When Sc₃MgN in Pm3̄m is calculated with DFT-r2SCAN, the minimum site-exchange energy of two unlike atoms is 1.98 eV.
We ran DFT-HSE06 on Zn3In2O6 in P1 and found that its computed smallest direct gap is 2.43 eV. Measurements on Zn3In2O6 (lamellar, wurtzite-type ZnO slabs interspersed with InO3 lamella, R-3m) find a band gap of 2.6 eV.